Calculated properties

Crystal  Symmetry  Theory  Modulus of rigidity (G) [GPa]  Young modulus [GPa]  Poisson coefficient  Calculated density [g/cm^3]  K [GPa]  Universal anisotropic index
CuSb2Xe4F20  I-4  r2SCAN+rVV10  8.1  21.1  0.29  4.24  16.4  1.5